DFT results

Nb on Se's site in free-standing monolayer 2H-WSe2 by rev-vdW-DF2 (remark: not checked against measurements) → formation energy when neutral (from bcc Nb and solid Se) 4.29 eV